DFT results

CaRh₂As₂ in P3₂21 | PBEsol | net spin moment: 0.0 μB/atom
Be5Co3O8 in C2 | r²SCAN+U | net spin moment: 0.0 μB/atom
Fe₈As in R3̄ | r2SCAN | net spin moment: 2.3 μB/atom
Na₃RhF₆ in Fddd | r2SCAN | net spin moment: 0.0 μB/atom
Na₂Ga₂As₂O in P6̄m2 | r2SCAN | net spin moment: 0.0 μB/atom
CoF₄ in I4₁md | HSE06 | net spin moment: 0.0 μB/atom
Cs2MoO4 in C2/m | HSE06 | net spin moment: 0.0 μB/atom
Pt₂CrO₆ in Pmn2₁ | r²SCAN+U | net spin moment: 0.2 μB/atom
ordered U₂Se₀.₅S₀.₅ in P6̄m2 | r2SCAN | net spin moment: 0.0 μB/atom
arsenopyrite-type RhSb₂ | PBE | net spin moment: 0.0 μB/atom
B₂O₃ in C2 | PBE | net spin moment: 0.0 μB/atom
Sr4Mn3O9 in Cm | r²SCAN+U | net spin moment: 0.0 μB/atom
Sr₅Si₃ in I4/mcm | r2SCAN | net spin moment: 0.0 μB/atom
CdIBr in P3m1 | PBE | net spin moment: 0.0 μB/atom
SrCa₂WO₆ in P1̄ | r2SCAN | net spin moment: 0.0 μB/atom
KVF₃ in P1̄ | PBE | net spin moment: 0.0 μB/atom